Calculated properties

[r2SCAN shifted to the HSE06 gap] orthorhombic BaVS₃ (space group Cmc2₁, #36): n (E ∥ a, λ = 589 nm) = 2.81, refractive index nb at 589 nm = 3.26, n (E ∥ c, λ = 589 nm) = 3.62
[r2SCAN+rVV10 shifted to the HSE06 gap] Ba11P10 (space group Immm): n (E ∥ a, λ = 589 nm) = 3.72, refractive index nb at 589 nm = 3.72, n (E ∥ c, λ = 589 nm) = 3.81
[r2SCAN+rVV10 shifted to the HSE06 gap] C₈H₁₇N₅O₂ (space group P1̄, #2): refractive index for 589 nm light polarised at an angle of 33° to the b-axis = 1.52, refractive index at 589 nm at 25° to the c axis = 1.70, RI at 589 nm (vibration direction 41° from a) = 1.79
[r2SCAN+U+rVV10 shifted to the HSE06 gap] RbMn₂Br₆ (space group C2/m, #12): refractive index at 589 nm at 49° to the c axis = 1.69, principal refractive index at 589 nm approximately along b* = 1.80, RI at 589 nm (vibration direction 23° from a) = 2.29
[r2SCAN+U shifted to the HSE06 gap] alpha-Ni₂P₂O₇ (space group P2₁/c, #14): refractive index at 589 nm at 38° to the c axis = 1.71, RI at 589 nm (vibration direction 14° from a) = 1.74, refractive index nb at 589 nm = 1.76
[r2SCAN+U+rVV10 shifted to the HSE06 gap] K₂BeMnCl₆ (space group R32, #155): refractive index for 589 nm light polarised normal to the c axis = 1.60, n (E ∥ c, λ = 589 nm) = 1.52
[r2SCAN shifted to the HSE06 gap] Ba4CaZr5O15 (space group I-42m): refractive index for 589 nm light polarised normal to the c axis = 2.07, n (E ∥ c, λ = 589 nm) = 2.08
[r2SCAN+rVV10 shifted to the HSE06 gap] CsRbReO₄ (space group I4̄, #82): refractive index for 589 nm light polarised normal to the c axis = 1.76, n (E ∥ c, λ = 589 nm) = 1.62
[r2SCAN shifted to the HSE06 gap] Na6OTe2 (space group P-3m1): refractive index for 589 nm light polarised normal to the c axis = 2.27, n (E ∥ c, λ = 589 nm) = 2.29
[r2SCAN+rVV10 shifted to the HSE06 gap] Rb₄NiAs₂ (space group R3̄m, #166): refractive index for 589 nm light polarised normal to the c axis = 1.70, n (E ∥ c, λ = 589 nm) = 3.79
[r2SCAN shifted to the HSE06 gap] Ba2CuTeO6 (space group I4/mmm): refractive index for 589 nm light polarised normal to the c axis = 2.24, n (E ∥ c, λ = 589 nm) = 2.07
[r2SCAN shifted to the HSE06 gap] AgBi₆O₄(PO₄)₄ (space group P1̄, #2): RI at 589 nm (vibration direction 18° from a) = 2.04, refractive index for 589 nm light polarised at an angle of 33° to the b-axis = 2.23, refractive index at 589 nm at 21° to the c axis = 2.45
[r2SCAN shifted to the HSE06 gap] Na3AlF7 (space group P-1): refractive index for 589 nm light polarised at an angle of 28° to the b-axis = 1.35, RI at 589 nm (vibration direction 31° from a) = 1.35, refractive index at 589 nm at 32° to the c axis = 1.96
[r2SCAN+rVV10 shifted to the HSE06 gap] Na₂Ca₃CeSe₆ (space group C2/m, #12): refractive index nb at 589 nm = 2.71, RI at 589 nm (vibration direction 9° from a) = 2.74, index of refraction at 589 nm almost perpendicular to the ab-plane = 2.89
[r2SCAN+U shifted to the HSE06 gap] VAsO₂Cl (space group P2₁/m, #11): refractive index nearly perpendicular to (100) at a wavelength of 589 nm = 1.99, refractive index at 589 nm at 10° to the c axis = 2.09, refractive index nb at 589 nm = 2.14
[r2SCAN shifted to the HSE06 gap + spin-orbit coupling] W3MoSe4S4 (space group P3m1): refractive index for 589 nm light polarised normal to the c axis = 4.67, n (E ∥ c, λ = 589 nm) = 3.21
[r2SCAN shifted to the HSE06 gap] Ba2BeO3 (space group Cmce): n (E ∥ a, λ = 589 nm) = 1.94, refractive index nb at 589 nm = 1.97, n (E ∥ c, λ = 589 nm) = 1.97
[r2SCAN+rVV10 shifted to the HSE06 gap] Bi₂SeCl₂ (space group C2/m, #12): n (E ∥ a, λ = 589 nm) = 3.15, RI (λ = 589 nm, ⊥ ab plane) = 3.46, refractive index nb at 589 nm = 3.72
[r2SCAN+rVV10 shifted to the HSE06 gap] Ba₄Co₂S₄I₅ (space group I4/m, #87): refractive index for 589 nm light polarised normal to the c axis = 2.32, n (E ∥ c, λ = 589 nm) = 2.48
[r2SCAN shifted to the HSE06 gap] Eu₂(CN₂)Cl₂ (space group C2/m, #12): refractive index at 589 nm at 25° to the c axis = 1.88, refractive index nb at 589 nm = 1.90, RI at 589 nm (vibration direction 17° from a) = 2.10
[r2SCAN shifted to the HSE06 gap] FrSbTeO₆ (space group Imma, #74): n (E ∥ a, λ = 589 nm) = 1.94, refractive index nb at 589 nm = 1.93, n (E ∥ c, λ = 589 nm) = 1.93
[r2SCAN+rVV10 shifted to the HSE06 gap] DyTmAg2Te4 (space group Cmm2): n (E ∥ a, λ = 589 nm) = 3.77, refractive index nb at 589 nm = 3.77, n (E ∥ c, λ = 589 nm) = 3.70
[r2SCAN+U shifted to the HSE06 gap] VO(OH) (space group Pnma, #62): n (E ∥ a, λ = 589 nm) = 2.22, refractive index nb at 589 nm = 2.26, n (E ∥ c, λ = 589 nm) = 2.42
[r2SCAN+U shifted to the HSE06 gap] Sr₃CoIrO₆ (space group C2/c, #15): refractive index at 589 nm at 30° to the c axis = 1.67, refractive index nb at 589 nm = 1.90, RI at 589 nm (vibration direction 33° from a) = 2.18
[r2SCAN shifted to the HSE06 gap] TlHSeO₄ (space group P2₁/m, #11): refractive index nb at 589 nm = 1.81, RI at 589 nm (vibration direction 48° from a) = 1.83, refractive index at 589 nm at 38° to the c axis = 1.92
[r2SCAN+rVV10 shifted to the HSE06 gap] KNd3Te8 (space group P21/c): n (E ∥ c, λ = 589 nm) = 2.46, refractive index nb at 589 nm = 2.26, refractive index along a* (λ = 589 nm) = 2.97
[r2SCAN shifted to the HSE06 gap] YAu₂(SO₄)₄ (space group C2/m, #12): RI at 589 nm (vibration direction 12° from a) = 1.71, refractive index at 589 nm at 30° to the c axis = 2.04, refractive index nb at 589 nm = 2.15
[r2SCAN+rVV10 shifted to the HSE06 gap] K4Re2OCl10 (space group I4/mmm): refractive index for 589 nm light polarised normal to the c axis = 1.88, n (E ∥ c, λ = 589 nm) = 2.27
[r2SCAN+U shifted to the HSE06 gap] Li₃MnTeO₆ (space group C2, #5): refractive index at 589 nm at 3° to the c axis = 1.79, refractive index nearly perpendicular to (100) at a wavelength of 589 nm = 1.89, refractive index nb at 589 nm = 1.99
[r2SCAN shifted to the HSE06 gap] Na₂Mg₃(SO₄)₃(OH)₂·4H₂O (space group Cmc2₁, #36): n (E ∥ a, λ = 589 nm) = 1.51, refractive index nb at 589 nm = 1.52, n (E ∥ c, λ = 589 nm) = 1.52
[r2SCAN+rVV10 shifted to the HSE06 gap] TiVAt6 (space group P-31m): refractive index for 589 nm light polarised normal to the c axis = 2.76, n (E ∥ c, λ = 589 nm) = 2.28
[r2SCAN+rVV10 shifted to the HSE06 gap] Rb₂Eu₂BiSb (space group P4mm, #99): refractive index for 589 nm light polarised normal to the c axis = 2.19, n (E ∥ c, λ = 589 nm) = 2.44